According to LC-ωPBE-D3(BJ)/SMD//B3LYP-D4, the aqueous-phase reaction of H2O with GeH(GeH3)F-GeH3 (Ge cluster model) that breaks the Ge-Ge bond (3 additional explicit water molecules, pure water, associative mechanism) (remark: this method missed its lab check; the change with temperature is unreliable; ωB97M-V's barriers for Ge and SiGe are far above those from measured etch rates) has a log10 of the Eyring rate per bond in s⁻¹ (80 °C, in pure water) of -10.9 and a log10 of the Eyring rate per bond in s⁻¹ (160 °C, in pure water) of -8.0.

At the ωB97M-V/C-PCM//B3LYP-D4 level, NH3-assisted hydrolysis of the Si–N bond in the silicon nitride cluster model Si(NH2)3-N(SiH3)2 in aqueous solution (extra explicit waters: 3, etchant: 1 M, mechanism: associative) (remark: this method missed its lab check; the change with temperature is unreliable; ωB97M-V's Si-N barriers are far below those from measured etch rates) shows a log10 of the Eyring rate per bond in s⁻¹ (80 °C, 1 mol/L of etchant) of -2.0.